First-principles data

the gas-phase reaction [Mg(CF3)2]2 → 2 Mg(CF3)2 by CCSD(T)//PBE0-D3(BJ) (remark: not checked against measurements; a species has a lower, rearranged form) -> Δ_dissH(298 K) 206.6 kJ mol⁻¹
substitutional C on an O site near the amorphous Al₂O₃/amorphous InGaZnO₄ interface, 1.2 Å into the amorphous InGaZnO4 from interface 1 by TASK (remark: one site in one model; one charge is only metastable; the glass itself may hold the carrier; its depth differs with its charge; the same calculation in HSE06 missed its lab check) -> -1/-2 CTL referenced to the VBM of amorphous InGaZnO₄ 3.04 eV
low-cristobalite SiO₂ (101) facet carrying trimethylsilyloxy groups at 2.4/nm² and OH at 2.4/nm², B atom (bonded to 3 F, and to O of the surface) of intact adsorbed BF3, coverage 0.61 per nm² by r2SCAN+rVV10 (remark: one of several forms of this termination) -> minimum bond distance r_min(B–F) 1.35 angstrom, longest B–F bond length 1.37 angstrom, B–O bond length to the surface 1.70 angstrom, height above the topmost non-hydrogen atom of the adsorbate-free surface -2.0 angstrom
amorphous Si₅₂N₅₆H₁₆ (a model of Si-rich SiN:H at 13 at.% H concentration), reaction Si-H + HF → Si-F + H2 of one molecule with one Si-H bond, at one 1.49 Å bond picked for a low transition state, with the attacked Si bonded to 1 H, 2 N and 1 Si, and the leaving H to 1 Si by r2SCAN on r2SCAN+rVV10 geometries (remark: the same calculation in r2SCAN+rVV10 missed its lab check on reaction energies; the glass is a bond-switching model) -> reaction energy ΔE (from the isolated molecule and bare glass, byproduct released as gas, negative if favorable) -1.47 eV